Calculated properties

| crystal | space group | case | theory | remark | result |
|---|---|---|---|---|---|
| K2Li2ThS4 | C2/m | (010) surface, 4.1 Å film | GAM | - | conduction band minimum below the vacuum level 2.21 eV |
| tetragonal MgPd5Ga | P4/mmm, tetragonal | neutral Pd antisite on the Mg site, cell size N_atoms = 28 | DFT (PBEsol) | - | D(E) averaged from about 0.4 eV below to about 0.4 eV above E_F 0.776 states/eV per atom |
| orthorhombic Ba3Pb5 | Cmcm, orthorhombic | Ga dopant on a Pb site (11-fold site), substituted fraction x = 1/20 | DFT (LDA) | doubtful: it includes the strain energy of another functional's geometry | ΔE_sub 0.30 eV |
| tetragonal Mg2LaPt2 | I4/mmm, tetragonal | (100) face, 4.1 Å thick layer | hybrid DFT (HSE06) | doubtful: it includes the strain energy of another functional's geometry | surface energy γ 1.08 J/m² |
| orthorhombic TaNb2ReS8 | Imm2, orthorhombic | neutral missing S atom (site 2 of 4), 24-atom cell, chemical potentials of the pure elements | r2SCAN+rVV10 | - | formation energy 2.71 eV |
| hexagonal Sc2ZrO | P63/mmc, hexagonal | (10-10) face, 5.4 Å thick layer | DFT (LDA) | - | work function Φ 3.31 eV |
| La3Rh7Au2 | C2/m | neutral Au vacancy, 36-atom cell | r2SCAN+D3(BJ) | - | D(E) averaged from about 0.4 eV below to about 0.4 eV above E_F 0.753 states/eV per atom |
| orthorhombic Sc3InO2 | Pmmn, orthorhombic | neutral missing O atom, cell size N_atoms = 24 | HISS+SOC | - | D(E) averaged from about 0.4 eV below to about 0.4 eV above E_F 0.281 states/eV per atom |
| epsilon-FeSi | - | Zn dopant on a Fe site, substituted fraction x = 1/16 | DFT (PBEsol) | doubtful | ΔE_sub 1.74 eV |
| trigonal CaMg2PAs | P3m1, trigonal | neutral Ca self-interstitial, cell size N_atoms = 30 | DFT (PBEsol) | doubtful: the moment doesn't fit the electron count, so bands are partly filled on this k-mesh | net μ_spin per cell 0.628 μB; largest local magnetic moment (spin contribution) 0.036 μB |
| tetragonal CaZn2GaAl | I-4m2, tetragonal | (100) face, 10.1 Å thick layer | DFT (PBEsol) | - | surface energy γ 1.09 J/m² |
| LiH2N | - | Ni dopant on a Li site in a sheet, with 12.5% nickel | hybrid DFT (HSE06) | doubtful: the cells may differ in a second way, such as a distortion that only some of them made, so their differences needn't come from the stated change | average distance from the dopant site to its 10 nearest neighbors 2.340 Å |
| tetragonal MgAu5Cu4 | P4/mmm, tetragonal | neutral missing Cu atom (next to 8 Au and 6 Cu), cell size N_atoms = 40 | r2SCAN+SOC | - | D(E) averaged from about 0.4 eV below to about 0.4 eV above E_F 0.288 states/eV per atom |
| tetragonal BaMgIn3 | I4mm, tetragonal | neutral C at an interstitial site, 25-atom cell, chemical potentials of the pure elements | DFT (r2SCAN) | - | formation energy 2.76 eV |
| tetragonal Ba2Mg4Sn3Sb | P-4m2, tetragonal | - | BEEF-vdW | doubtful | D(E) averaged from about 0.4 eV below to about 0.4 eV above E_F 0.245 states/eV per atom |
| monoclinic Cd3Zn5Se4Te4 | Cm, monoclinic | Au dopant on a Cd site (site 1 of 3), substituted fraction x = 1/9 | DFT (r2SCAN) | doubtful: the moment doesn't fit the electron count, so bands are partly filled on this k-mesh | net μ_spin per cell 0.540 μB; largest local magnetic moment (spin contribution) 0.073 μB |